Computed values

Formula & Symmetry & Case & Functional & Remark & Result \\
\hline
amorphous indium gallium zinc oxide with an atomic ratio of In:Ga:Zn = 2:1:2 & - & O atom (bonded to 3 In and 1 Ga; 3.51 Å from the defect) at an O vacancy holding one H (charge +1; as H on metal; the missing O was bonded to 1 In, 1 Ga and 1 Zn; nearest metals Ga at 1.7 Å, In at 2.3 Å, Zn at 2.4 Å, In at 3.3 Å and Zn at 3.3 Å) & r²SCAN & not checked against measurements; a learned potential made the glass; without the cell's charged background, about 0.2 eV higher per unit of positive charge; with the core hole its sign may differ & initial-state contribution to the O 1s binding energy shift from the average over O atoms in the defect-free film 0.19 eV; initial-state ΔBE(O 1s) vs. the same atom without the defect 0.18 eV \\
gaseous SiH2(CO) & - & name: carbonyldihydridosilicon & binary-encounter-Bethe (BEB) theory on G0W0 levels//ωB97X-D3(BJ) & not checked against measurements & 10 eV total electron ionisation (EI) cross-section 0.241 Å²; 12 eV total electron ionisation (EI) cross-section 0.725 Å²; 15 eV total electron ionisation (EI) cross-section 1.70 Å²; 20 eV total electron ionisation (EI) cross-section 3.32 Å²; 30 eV total electron ionisation (EI) cross-section 5.63 Å²; 50 eV total electron ionisation (EI) cross-section 7.24 Å² \\
InP(110) surface without adsorbates & - & reaction Bi (adatom) + P (top layer) → Bi (top layer) + P (adatom) (incorporation of an adatom), A = 1.47 nm² per surface cell & r2SCAN+rVV10 & not checked against measurements & E$_{incorp}$ (negative if energetically favourable) 0.58 eV \\
wurtzite zinc oxide & P6$_{3}$mc & In$_{\mathrm{Zn}}$-Ag$_{\mathrm{Zn}}$, charge +1, spin 1/2, about C1 symmetry, nucleus: In with 4 O at 2.01 to 2.06 Å, part of the defect, 3.55 Å from the atom with the most spin & r2SCAN on HSE06 geometries & rough, as it's sensitive to the k-mesh; the isotropic part lacks core polarization & Fermi contact hyperfine parameter a of ¹¹⁵In -6.44 MHz; axial component of the ¹¹⁵In hyperfine tensor, (A∥ − a$_{iso}$)/2 -0.28 MHz \\
gas-phase reaction Si(OCH3)3(CH2CH2CH3) + Si(OH)(OSiH3)3 → Si(OH)(OCH3)2(CH2CH2CH3) + Si(OCH3)(OSiH3)3 & - & second reactant: a molecular model of a lone silanol; surface modeled: silica & PBE0-D3(BJ)//ωB97X-D3(BJ) & not checked against measurements; one step's saddle wasn't found in DFT & enthalpy change at 298 K from the separated reactants to the singlet activated complex of step 1 of 2 54.7 kJ/mol \\
GaN(10$\bar{1}$0) with 1 ML NH$_{2}$ atop surface Ga and 1 ML H atop surface N (one per site) & - & band of the Si-N stretch of NH bonded to Ga and Si (mixed with the skeletal bend at Si bonded to three C and N; one mode per cell) at the reacting site after the step N-H* + SiMe3(NMe2) → N-SiMe3* + HNMe2, in-plane cell area of 1.0 nm² & r2SCAN+rVV10 & the product may have lower forms & mean length of the bonds involved in the stretch 1.735 Å; longitudinal interatomic force constant (Cartesian IFC) of the bond 18.9 eV/Å²; band composition (share of the assigned motion) 53 % \\
monoclinic ZrO2 & P21/c & Si on Zr's site next to interstitial O, charge -1, spin 1/2, about C1 symmetry, nucleus: Si with 4 O at 1.63 to 1.65 Å, part of the defect, 1.63 Å from the atom with the most spin & HSE & this charge is never the stable one; the isotropic part lacks core polarization & ²⁹Si HFC A$_{xx}$ (principal value of smallest magnitude) 4.05 MHz; ²⁹Si hyperfine parameter A$_{2}$ (principal values ordered by magnitude) 9.87 MHz; largest-magnitude principal value of the ²⁹Si hyperfine tensor 11.7 MHz \\
ZB indium arsenide & - & La$_{\mathrm{In}}$ center, with 1 × 10²⁰ cm⁻³ of charge-neutral defects & r2SCAN + T-matrix and Boltzmann transport & this method missed its lab check; the host's gap nearly or wholly closes in this functional & ⟨τ$_{ph}$-def⁻¹⟩ at 0.5 THz (mass difference only) 0.0030 ns⁻¹; ⟨τ$_{ph}$-def⁻¹⟩ at 1 THz (mass difference only) 0.10 ns⁻¹; ⟨τ$_{ph}$-def⁻¹⟩ at 1.5 THz (mass difference only) 2.4 ns⁻¹; ⟨τ$_{ph}$-def⁻¹⟩ at 2 THz (mass difference only) 1.6 ns⁻¹ \\
amorphous indium gallium zinc oxide with an atomic ratio of In:Ga:Zn = 1:4:1 & - & In atom (bonded to 5 O; 3.35 Å from the defect) at an O vacancy (charge 0; the missing O was bonded to 2 Ga and 1 Zn; nearest metals Ga at 1.6 Å, Zn at 1.7 Å, Ga at 2.2 Å, Ga at 2.6 Å and In at 3.3 Å) & r²SCAN & such values missed their lab check, which had only other elements; a learned potential made the glass; the sign means little, as η is near 1 & ¹¹⁵In NMR quadrupolar coupling parameter C_Q 178 MHz; EFG asymmetry parameter η 0.93 \\
monolayer MgCl$_{2}$ on monolayer HfS$_{2}$ in antiparallel AbC AcB stacking & - & stacking notation starts at the bottom, capitals mark anions, common in-plane lattice imposed on the layers & HSE06 on r2SCAN+rVV10 geometries & not checked against measurements & calculated bandgap 2.07 eV \\
gaseous Hf(tBu)Cl3 & - & name: (tert-butyl)trichlorohafnium & binary-encounter-Bethe (BEB) theory on G0W0 levels//ωB97X-D3(BJ) & not checked against measurements & maximum total electron ionization cross section σ$_{max}$ 26.0 Å²; position of the maximum in the electron ionisation cross-section 70 eV \\
one Ta adatom on freestanding perfect 1H-WSe$_{2}$ monolayer with the in-plane lattice expanded by 2% biaxially & - & - & r2SCAN+rVV10 & this method missed its lab check & E$_{b}$ at the lowest-energy site, relative to the free atom (positive = bound) 4.83 eV; adsorption energy at the most stable site relative to bulk Ta, negative if more stable than the bulk 3.47 eV \\
Ag (silver) & Fm$\bar{3}$m & under (001)[110] shear, all other stress components relaxed & r²SCAN & past the first instability in r2SCAN & separation of the neighboring silver atoms pulled apart most when sheared to 14% strain 3.099 Å; separation of the neighboring silver atoms pulled apart most when sheared to 17.5% strain 3.156 Å; separation of the neighboring silver atoms pulled apart most when sheared to 21% strain 3.213 Å; separation of the neighboring silver atoms pulled apart most when sheared to 24.5% strain 3.271 Å \\
AlTi$_{2}$C & P6$_{3}$/mmc & vacancy-assisted Zr migration, substitutional on the Al site, paired with V_Al & RPBE on r2SCAN geometries & the same calculation in r2SCAN missed its lab check; an upper bound & extrinsic diffusion activation energy (fixed vacancy concentration) 0.84 eV \\
adsorbate-free Ru(0001) & - & C atom (bonded to 3 H and C; one of 4 alike) of intact adsorbed SiH2(NEt2)2, adsorbed at an areal density of 0.63/nm² & r2SCAN ΔSCF on r2SCAN+rVV10 geometries & not checked against measurements; at best metastable, as a reacted form is lower & core-level C 1s binding-energy shift (relative to C bonded to 3 H and C in gaseous SiH2(NEt2)2, after adding the adsorbate-free surface's work function) -0.97 eV; initial-state part of the C 1s shift (relative to C bonded to 3 H and C in gaseous SiH2(NEt2)2, after adding the adsorbate-free surface's work function) 1.26 eV; final-state (screening) part of the C 1s shift (relative to C bonded to 3 H and C in gaseous SiH2(NEt2)2, after adding the adsorbate-free surface's work function) -2.23 eV \\
Al$_{3}$Os$_{2}$ & I4/mmm & self-supporting film (orientation (110), thickness 2.2 nm), number of atomic layers N = 10 & PBEsol + non-self-consistent spin-orbit coupling on rescaled r2SCAN geometries & - & DOS at E$_{F}$ 0.559 states/(eV atom) \\